With LAK, we obtain for W₄Mo₃ (space group Fmmm) an atomic volume of 16.4 Å³ per atom.